Computed values

Crystal	Symmetry	Functional	Result
titanium oxydifluoride	C2221, No. 20	r2SCAN shifted to the HSE06 gap	optical absorption edge at 1 μm⁻¹ (direct transitions only) 5.05 eV; calculated E_onset − Eg 0.00 eV; optical absorption edge at 10 μm⁻¹ (direct transitions only) 5.06 eV; absorption coefficient at 589 nm from direct transitions 0.00 per μm; ideal solar conversion efficiency of a 0.5 micron thick PV cell without phonon-assisted absorption 0.0 %
Zr5CoSn3	P63/mcm, No. 193	DFT (r2SCAN)	average Zr Bader charge 1.19 e; average Co Bader charge -1.34 e; average Sn Bader charge -1.53 e
HfNi2Zn	Fm-3m	DFT (r2SCAN)	bulk modulus 170 GPa
LiAgTcCl6	P-31c, No. 163	r2SCAN shifted to the HSE06 gap	refractive index for 589 nm light polarised normal to the c axis 2.27; index of refraction along c at a wavelength of 589 nm 2.31
Cs2Ba(O2)2	I-42d, No. 122	r2SCAN + spin-orbit coupling	valence-band spin splitting 25 meV; spin splitting ΔCB 0.00 meV
BaCa2Si2	P21/m	DFT (r2SCAN)	imaginary dielectric function ε2 (interband only) at 3 eV 15; imaginary dielectric function ε2 (interband only) at 5 eV 4.4
La2Rh3IrGa4	P-4m2, No. 115	DFT (r2SCAN)	electron occupation of the 5d subshell per iridium atom 8.0; centre of gravity of the occupied Ir 5d states with respect to the Fermi energy -2.69 eV; electron occupation of the 4s subshell per gallium atom 1.1; centre of gravity of the occupied Ga 4s states with respect to the Fermi energy -6.88 eV; electron occupation of the 4p subshell per gallium atom 2.0; centre of gravity of the occupied Ga 4p states with respect to the Fermi energy -3.03 eV
Ta2Mo	P4/mmm, No. 123	DFT (r2SCAN)	reflectivity at 450 nm 50 %; reflectivity at 550 nm 50 %; reflectivity at 633 nm 56 %; reflectivity at 650 nm 56 %